Simulation summary

When CaB3C (space group #127) is calculated with DFT (r2SCAN), the shear elastic modulus is 148 GPa and the modulus of elasticity in tension is 351 GPa. We ran r2SCAN+U on MoLiO2 (space group #12) and found that its shear elastic modulus is 45 GPa and its modulus of elasticity in tension is 118 GPa.